DFT results

crystal, space group, functional, remark, computed energy band gap [eV], lab value
tetragonal GeHfO4, #141, HSE06 hybrid DFT, -, 6.19, -
ZnO, R3m, HSE06 hybrid DFT, -, 2.46, ZnO (phase not stated): band gap 3.2 eV (probably optical gap)
trigonal Bi2Cl12Mg3, #149, HSE06 hybrid DFT, -, 4.60, -
orthorhombic CoLaNi, #74, r2SCAN meta-GGA, -, 0.00, -
tetragonal BiF4K, #123, r2SCAN meta-GGA, -, 4.11, -
As2TeS2, P21/c, HSE06 hybrid DFT, -, 2.02, -
monoclinic O5SeY2, #11, HSE06 hybrid DFT, -, 5.66, -
tetragonal BrNpO, #129, r2SCAN meta-GGA, -, 1.10, -
LaSBr, P21/c, HSE06 hybrid DFT, -, 3.71, -
orthorhombic CdF3K, #62, GW (G0W0@r²SCAN), -, 7.21, -
tetragonal B2C2Gd, #127, r2SCAN meta-GGA, -, 0.00, -
cubic Al4HoPr, #216, r2SCAN meta-GGA, 4f levels left out, 0.00, -
cubic MoNa2O4, #227, r²SCAN+U, -, 4.89, "optical gap 4.57 eV (absorption edge from [F(R)hv]^2 plot, UV-Vis diffuse reflectance)"
BaRh, Pm-3m, DFT (PBE), -, 0.00, -
tetragonal CF2OTh2, #115, HSE06 hybrid DFT, -, 2.42, -
tetragonal BaFSbZn, #129, r²SCAN+rVV10, -, 0.00, -
V2MoO8, Pc, r²SCAN+rVV10, -, 0.92, -
trigonal SeTeW, #164, HSE06 hybrid DFT, -, 1.03, -
hexagonal Cu6SnZn, #187, DFT (PBEsol), -, 0.00, -
tetragonal Al4Pu, #139, r2SCAN meta-GGA, -, 0.00, -
CuRhSnS4, Imma, HSE06 hybrid DFT, -, 1.56, -
tetragonal In3Pd2Sn, #115, r2SCAN meta-GGA, -, 0.00, -
PbAlF5, P2/c, an optimally tuned hybrid with spin-orbit coupling, -, 8.47, -
tetragonal CuGaI4, #82, HSE06+D3, -, 2.74, -